Calculated properties

Calculations on ordered CaAg2Sn0.5Ge1.5 (space group Amm2, No. 38) with MS-PBEl (remark: doubtful: it includes the strain energy of another functional's geometry) yield an energy of mixing from CaAg2Ge2 and CaAg2Sn2 in the I4/mmm structure of 5.904 meV/atom.